Simulation summary

vdW-DF3-opt1 gives RbIBr2 in P6_3/mmc (remark: without LO-TO splitting) an ω_max(Γ) of 206 1/cm.